Compound & Symmetry & System & Method & Remark & Result \\
\hline
Hf$_{2}$MgSi$_{2}$ & Immm & - & SCAN+rVV10 & doubtful: it includes the strain energy of another functional's geometry & energy of formation -0.6 eV/atom \\
HfScIr$_{2}$ & Pm-3m & - & HSE06 & doubtful: it includes the strain energy of another functional's geometry & energy relative to the Fm-3m order 4.243 meV/atom \\
BaSeP$_{2}$O$_{8}$ & C2/m & -3% biaxial strain in the (001) plane & DD-r2SCANH & - & computed band gap 5.2 eV \\
KBa$_{2}$BiO$_{5}$ & Immm & - & r2SCAN & - & computed band gap 2.0 eV \\
Eu$_{2}$In$_{6}$Cd & P-3m1 & - & MACE-MPA-0 (machine-learned potential) & - & elastic constant C44 12.62 GPa; Poisson's ratio (Hill average) 0.344; longitudinal speed of sound in a polycrystal 2.740 km/s; transverse speed of sound in a polycrystal 1.337 km/s; elastic Debye temperature 147.9 K \\
Nb2GaC MAX phase & P63/mmc & -0.5% uniaxial strain along [0001] & r2SCAN+SOC & - & volume 14 Å³/atom \\
Sr3As2 & Fdd2 & - & r2SCAN & - & lowest optical phonon at the zone centre (negative if imaginary) 62.16 cm⁻¹ \\
Ca$_{2}$Ni$_{6}$SnC & R-3m & +2.4% biaxial strain in the (0001) plane, other dimensions held & r2SCAN & - & mean distance to the nearest neighbour 2.179 Å; shortest distance from C to its first shell of neighbours 1.910 Å; longest distance from C to its first shell of neighbours 1.910 Å \\
hexagonal lanthanum oxysulfide & - & +4.5% biaxial strain in the (0001) plane, other dimensions held & r2SCAN & - & lowest optical phonon at the zone centre (negative if imaginary) 87.88 cm⁻¹ \\
Be3Hg3SeTe5 & P3m1 & - & PBEsol & - & bulk modulus 49 GPa \\
HfCo$_{7}$ & P-6m2 & - & MACE-MPA-0 (machine-learned potential) & without LO-TO splitting & top optical phonon 247 cm-1 \\
Mg2Pt4AlGa3 & Fmm2 & - & r2SCAN & - & computed band gap 0.0 eV \\
magnesium hexafluorotitanate & P-31c & - & PET-MAD-S 1.6 (machine-learned potential) & - & elastic constant C44 52.52 GPa; Poisson's ratio (Hill average) 0.100; longitudinal speed of sound in a polycrystal 5.167 km/s; transverse speed of sound in a polycrystal 3.445 km/s; elastic Debye temperature 488.1 K \\
PdO$_{2}$F & C222$_{1}$ & - & PBEsol & - & energy of formation -0.5 eV/atom \\
BaVMnP$_{2}$ & I-4m2 & - & rVV10 & doubtful & orbital moment of the most magnetic element 0.031 μB; Poisson's ratio (Hill average) 0.252; longitudinal speed of sound in a polycrystal 4.620 km/s; transverse speed of sound in a polycrystal 2.660 km/s; elastic Debye temperature 324.1 K \\
SrPbCo4C4 & I422 & - & PBEsol & - & lowest optical phonon at the zone centre (negative if imaginary) -293.7 cm⁻¹ \\